First-principles data

rhombohedral Li8PbO6(2-1-16) surface (R-3) (O-terminated, with Li3O2 beneath, from the bulk band edges) was studied in DFT (r2SCAN), where its electron affinity χ equals 2.35 eV.
tetragonal GaRuSbO6(100) surface (P42nm) (terminated by 3 O, with GaRuSb beneath, from the bulk band edges) was studied in DFT (r2SCAN), where its electron affinity χ equals 6.16 eV.
orthorhombic Mg2SnGeN4(110) surface (Pmn21) (SnN-terminated, with Mg beneath, from the bulk band edges) was studied in DFT (r2SCAN), where its electron affinity χ equals 3.01 eV.
Within DFT (r2SCAN), hexagonal AgF(10-10) surface (P63/mmc) (Ag-terminated, with 2 F beneath, from the bulk band edges) is found to have an electron affinity χ of 5.58 eV.
monoclinic VOF3(001) surface (P21/c) (F-terminated, with O beneath, from the bulk band edges) was studied in r2SCAN+rVV10, where its electron affinity χ equals 6.39 eV.
Within hybrid DFT (HSE06), the (001) surface of Sr3CuPtO6 (C2/c) (ending in Sr over O, from the bulk band edges) is found to have an electron affinity χ of 1.15 eV.
Within hybrid DFT (HSE06), the (10-1) surface of YP5 (P21/m) (ending in P over YP2, from the bulk band edges) is found to have an electron affinity χ of 4.57 eV.
Within hybrid DFT (HSE06), the (001) surface of pavonite (AgBi3S5) (terminated by half a plane of Ag, with S beneath, from the bulk band edges) is found to have an electron affinity χ of 4.12 eV.
Within DFT (r2SCAN), monoclinic AgAlSeS(010) surface (Cc) (AgSe-terminated, with Al beneath, from the bulk band edges) is found to have an electron affinity χ of 4.01 eV.
The (110) surface of CsBeAsO4 (Pna21) (ending in half a plane of O over 2 Cs, from the bulk band edges) was studied in DFT (r2SCAN), where its electron affinity χ equals 1.31 eV.
hexagonal ScF3(21-30) surface (P6/mmm) (terminated by half a plane of ScF, with F beneath, from the bulk band edges) was studied in hybrid DFT (HSE06), where its electron affinity χ equals 2.94 eV.
orthorhombic Ba2PtO3(101) surface (Immm) (Ba-terminated, with O beneath, from the bulk band edges) was studied in DFT (r2SCAN) (remark: The ionisation energy lies outside the usual range, so it may be wrong), where its electron affinity χ equals 1.40 eV.
orthorhombic Ba2Nd2Co4O11(001) surface (Pmmm) (terminated by 2 O, with Ba beneath, from the bulk band edges) was studied in DFT (r2SCAN) (remark: 4f levels left out), where its electron affinity χ equals 2.61 eV.
C40 CrSi2(10-11) surface (P6222) (terminated by half a plane of Si, with Si beneath, from the bulk band edges) was studied in DFT (r2SCAN), where its electron affinity χ equals 4.03 eV.
Within hybrid DFT (HSE06), monoclinic C4H3KN2O4(001) surface (C2/c) (O-terminated, with K beneath, from the bulk band edges) is found to have an electron affinity χ of 2.19 eV.
Within hybrid DFT (HSE06), triclinic Sn5O2(PO4)2(010) surface (P-1) (O-terminated, with O and 2 Sn beneath, from the bulk band edges) is found to have an electron affinity χ of 3.03 eV.